Bi₃SbS₆ [Cm, #8] by LDA (remark: doubtful: it includes the strain energy of another functional's geometry) => mixing enthalpy with respect to C2/m Sb₂S₃ and C2/m Bi₂S₃ 7.644 meV/atom
BiSbS₃ [Cm, #8] by LDA (remark: doubtful: it includes the strain energy of another functional's geometry) => mixing enthalpy with respect to C2/m Sb₂S₃ and C2/m Bi₂S₃ 3.536 meV/atom